Calculated properties

1. NaMgCd3P3 in Cm: r²SCAN atomic volume 22.4 Å³ per atom